DFT results

## La6Ag5Sn [No. 71]
r²SCAN results
Fermi-level density of states: 0.99 per eV per atom

## CaSc2Pd4Ge4 [No. 71]
r²SCAN results
E_form: -0.9 eV atom⁻¹

## Ti2VCo [No. 123]
r²SCAN results
E_form: -0.2 eV atom⁻¹

## La2Ir4GaAs3 [No. 115]
r²SCAN results
computed E_gap with SO coupling: 0.00 eV

## MoCl5 [P-1]
HSE06 results
computed band-gap energy: 1.3 eV

## SrP6N12H4 [No. 42]
r2SCAN shifted to the HSE06 gap results
absorption threshold for vertical transitions at α = 1 μm⁻¹: 6.23 eV
computed E_onset − Eg: 0.21 eV
absorption threshold for vertical transitions at α = 10 μm⁻¹: 6.73 eV
α_direct at λ = 589 nm: 0.00 per μm
maximum theoretical PV efficiency for a 0.5-micrometer-thick absorber (direct absorption only): 0.0 %

## Ta2Nb3 [No. 69]
r²SCAN results
L* (CIELAB colour): 75
CIELAB a* (+ red, − green): 3
b* value: -3
CIELAB chroma C*: 4

## Ag4SiO4 [No. 86]
r²SCAN results
energy above hull (E_hull): 0.0 meV per atom
cohesive energy: 4.17 eV atom⁻¹
ρ_calc: 6.65 g cm⁻³